First-principles data

Within derived from AMSET without the carriers' screening of phonons (r2SCAN's bands fitted to HSE06's, with spin-orbit coupling), and from the phonons' Boltzmann equation (r2SCAN+rVV10), chalcopyrite AlCuTe2 is found to have a peak figure of merit with holes at 600 K for the lattice scaled from 300 K of 0.251.
Al4GaSb5 in Imm2 was studied in derived from AMSET without the carriers' screening of phonons (r2SCAN's bands fitted to HSE06's, with spin-orbit coupling), and from the phonons' Boltzmann equation (r2SCAN+rVV10), where its peak figure of merit with holes at 600 K for the lattice scaled from 300 K equals 0.12.
GaZn2AgS4 in I-42m was studied in derived from AMSET without the carriers' screening of phonons (r2SCAN's bands fitted to HSE06's, with spin-orbit coupling), and from the phonons' Boltzmann equation (r2SCAN), where its peak figure of merit with holes at 600 K for the lattice scaled from 300 K equals 0.285.
KP in P212121 was studied in derived from AMSET without the carriers' screening of phonons (r2SCAN's bands fitted to HSE06's, with spin-orbit coupling), and from the phonons' Boltzmann equation (r2SCAN), where its peak figure of merit with holes at 600 K for the lattice scaled from 300 K equals 0.249.
GeSi2Se6 in C2/c was studied in derived from AMSET without the carriers' screening of phonons (r2SCAN's bands fitted to HSE06's, with spin-orbit coupling), and from the phonons' Boltzmann equation (r2SCAN+rVV10), where its peak figure of merit with holes at 600 K for the lattice scaled from 300 K equals 0.254.
CdZn3S4 in Pmn21 was studied in derived from AMSET without the carriers' screening of phonons (r2SCAN's bands fitted to HSE06's, with spin-orbit coupling), and from the phonons' Boltzmann equation (r2SCAN), where its peak figure of merit with holes at 600 K for the lattice scaled from 300 K equals 0.099.
GeO in P212121 was studied in derived from AMSET without the carriers' screening of phonons (r2SCAN's bands fitted to HSE06's, with spin-orbit coupling), and from the phonons' Boltzmann equation (r2SCAN), where its peak figure of merit with holes at 600 K for the lattice scaled from 300 K equals 0.174.
stannite-type ZnCu2SiS4 was studied in derived from AMSET without the carriers' screening of phonons (r2SCAN's bands fitted to HSE06's, with spin-orbit coupling), and from the phonons' Boltzmann equation (r2SCAN), where its peak figure of merit with holes at 600 K for the lattice scaled from 300 K equals 0.222.